DFT results

* Sr2CoGe2O7 (P-421m): r²SCAN+U pressure derivative of the band gap 2.0 meV/GPa, theoretical bandgap volume deformation potential αV -0.17 eV, theoretical slope of the minimum direct gap vs. ln(V/V0) -0.09 eV, relative change in magnetic moment per unit volumetric strain, (dM/M)/(dV/V) 0.01, bulk modulus −V(∂P/∂V) 85.0 GPa
* Y10IrAl3 (P63/mmc): DFT (r2SCAN) E_form -0.40 eV per atom
* La6AsSe5 (C2/m): r²SCAN+rVV10 5d-projected local density of states at the Fermi level per eV per lanthanum atom 0.78, 4f-projected local density of states at the Fermi level per eV per lanthanum atom 0.18, 4s-projected local density of states at the Fermi level per eV per arsenic atom 0.002, 4p-projected local density of states at the Fermi level per eV per arsenic atom 0.085, 4p-projected local density of states at the Fermi level per eV per selenium atom 0.061
* Ti6GaC (R-3): DFT (r2SCAN) 3d orbital population per Ti atom (occupied states) 2.9, centre of gravity of the occupied Ti 3d states with respect to the Fermi energy -1.39 eV, 4s orbital population per Ga atom (occupied states) 1.2, centre of gravity of the occupied Ga 4s states with respect to the Fermi energy -6.80 eV, 4p orbital population per Ga atom (occupied states) 2.9, centre of gravity of the occupied Ga 4p states with respect to the Fermi energy -2.32 eV
* Sr6Te3SeS2 (C2/m): r²SCAN+rVV10 K/G 1.54, speed of longitudinal sound waves 4.23 km s⁻¹, S-wave velocity VS 2.49 km s⁻¹, vm 2.76 km s⁻¹, characteristic Debye temperature Θ 258 K, minimum phonon thermal conductivity 0.50 W/(m·K)
* LaTaRu (P4/nmm): DFT (r2SCAN) magnitude of e²qQ/h at the Ta site 1504 MHz, highest ν_NQR(Ta) 322 MHz, electric field gradient Vzz at Ru 2.35 ×10²¹ V/m², asymmetry parameter of the electric field gradient at Ru 0.00, magnitude of e²qQ/h at the Ru site 26.1 MHz, highest ν_NQR(Ru) 7.84 MHz
* Na2YBiS4 (P2/m): r²SCAN shifted to the HSE06 gap + SOC theoretical absorption onset relative to the band gap 0.19 eV, direct-transition absorption onset at α = 10 × 10⁴ cm⁻¹ 2.81 eV, α_direct at λ = 589 nm 0.00 per μm, limiting efficiency of a 0.5-micrometre-thick solar cell based on the direct absorption spectrum 12.9 %
* DyZn5 (P6/mmm): DFT (r2SCAN) mean imaginary dielectric constant ε₂ due to interband transitions at wavelengths of 800 to 2500 nm 21
* Sr3Ni2O6 (R-3c): hybrid DFT (HSE06) theoretical electronic band gap 2.91 eV
* C4H12AgNS5 (Cc): r²SCAN+rVV10 K/G 2.70, speed of longitudinal sound waves 3.03 km s⁻¹, S-wave velocity VS 1.51 km s⁻¹, vm 1.70 km s⁻¹, characteristic Debye temperature Θ 219 K, minimum phonon thermal conductivity 0.64 W/(m·K)
* Y2FeIr4Ge3 (P-4m2): DFT (r2SCAN) volume 17.5 Å3/atom
* CaTi2WO8 (C2/m): DFT (r2SCAN) theoretical spin-orbit-corrected direct band-gap energy 2.57 eV
* Ni6RuPt5 (Immm), Mössbauer hyperfine parameters of 99Ru: DFT (r2SCAN) Ru isomer shift relative to Ru metal -0.23 mm/s, Ru quadrupole interaction eQV_zz 0.16 mm/s, electric field gradient Vzz at Ru 2.00 ×10²¹ V/m², asymmetry parameter of the electric field gradient at Ru 0.04
* CaMg4Pt2 (P42/mnm): DFT (r2SCAN) shortest Mg–Pt bond length 2.69 Å, shortest Ca–Pt bond length 3.09 Å
* FePd3Au2 (Cmmm): hybrid DFT (HSE06) theoretical electronic band gap 0.00 eV
* Y5HgSe4 (I4/m): r²SCAN+rVV10 mean Bader basin volume V_Bader of Y 16.1 Å³, mean Bader basin volume V_Bader of Hg 38.1 Å³, mean Bader basin volume V_Bader of Se 31.9 Å³
* Ac2NI3 (C2/m): r²SCAN+rVV10 6d orbital population per Ac atom (occupied states) 1.6, occupied Ac 6d band center relative to the valence band maximum -2.09 eV, 5f orbital population per Ac atom (occupied states) 0.4, occupied Ac 5f band center relative to the valence band maximum -1.90 eV, 2p orbital population per N atom (occupied states) 3.9, occupied N 2p band center relative to the valence band maximum -0.71 eV
* NiMn2SnO6 (P1): r²SCAN+U effective mass of electrons at an angle of 20° to the normal of the ab plane 0.89 m0, electron effective mass m* along a direction tilted 10° from the reciprocal axis b* 1.2 m0, electron effective mass along a direction 12° from [100] 2.5 m0
* C22H14 (P21): r²SCAN+rVV10 shifted to the HSE06 gap zero-frequency electronic refractive index 2.05, high-frequency dielectric constant 4.20, RI at 589 nm 2.21, Δn (long-wavelength limit) 0.740, refractive-index anisotropy at 589 nm 0.969, Abbe no. 7.2
* Cr3PtB3 (Cmcm): DFT (r2SCAN) (remark: metallic, and in good metals electrons carry most of the heat) K/G 1.34, speed of longitudinal sound waves 6.30 km s⁻¹, S-wave velocity VS 3.85 km s⁻¹, vm 4.25 km s⁻¹, characteristic Debye temperature Θ 583 K, minimum phonon thermal conductivity 1.7 W/(m·K)
* Ca8Pd2Cu (Cm): DFT (r2SCAN) mean Bader basin volume V_Bader of Ca 21.8 Å³, mean Bader basin volume V_Bader of Pd 58.4 Å³, mean Bader basin volume V_Bader of Cu 53.8 Å³
* Mg4In3Bi2 (P-1): r²SCAN+rVV10 interband part of Im ε(ω) at a photon energy of 3 eV 11, interband part of Im ε(ω) at a photon energy of 5 eV 2.6
* Ba3AlS5 (I4/mcm): r²SCAN+rVV10 E_form -1.99 eV per atom
* CsLi6BiO6 (R-3m): DFT (r2SCAN) effective mass of electrons in the (001) plane 0.45 m0, conduction-band effective mass along c 0.69 m0
* SrLaAuSi3 (Fmmm): DFT (r2SCAN) CIE 1976 lightness 72, a* -2, CIELAB yellow-blue coordinate b* 1, chroma (C*ab) 2
* K3AgPu2O9 (P-3m1): DFT (r2SCAN) shortest Pu–O bond length 1.93 Å, shortest Ag–O bond length 2.32 Å, shortest K–O bond length 2.95 Å
* Ba2Sn2Bi (Cmmm): r²SCAN+rVV10 centre of gravity of the occupied Bi 6s states with respect to the Fermi energy -10.54 eV, 6p orbital population per Bi atom (occupied states) 4.2, centre of gravity of the occupied Bi 6p states with respect to the Fermi energy -1.84 eV
* Ca2Ir5SnSi2 (P4/mbm): DFT (r2SCAN) electric field gradient Vzz at Ca -1.55 ×10²¹ V/m², asymmetry parameter of the electric field gradient at Ca 0.03, magnitude of e²qQ/h at the Ca site 1.53 MHz, highest ν_NQR(Ca) 0.327 MHz, electric field gradient Vzz at Sn 9.04 ×10²¹ V/m², asymmetry parameter of the electric field gradient at Sn 0.00
* YMgCo2Ge2 (P-3m1): DFT (r2SCAN) bare conduction-electron plasma energy Ep 4.32 eV, minimum unscreened plasma energy over polarizations 3.14 eV, lowest bulk plasmon energy 16.48 eV, LSPR quality factor −ε′/ε″ (λ = 633 nm) 0.10, αs (opaque sample) 48 %, visible light transmittance of a 10 nm film 38 %
* V5W7 (C2/m): DFT (r2SCAN) second-order elastic constant C11 375 GPa, second-order elastic constant C12 181 GPa, second-order elastic constant C13 235 GPa, second-order elastic constant C22 436 GPa, second-order elastic constant C23 179 GPa, second-order elastic constant C33 379 GPa
* W6MoCr (Cmmm): DFT (r2SCAN) interband part of Im ε(ω) at a photon energy of 0.5 eV 61, interband part of Im ε(ω) at a photon energy of 0.75 eV 84, interband part of Im ε(ω) at a photon energy of 1 eV 38, interband part of Im ε(ω) at a photon energy of 1.25 eV 30, interband part of Im ε(ω) at a photon energy of 1.5 eV 28, interband part of Im ε(ω) at a photon energy of 2 eV 25
* ScGeTe4 (Cmc21): hybrid DFT (HSE06) theoretical electronic band gap 0.00 eV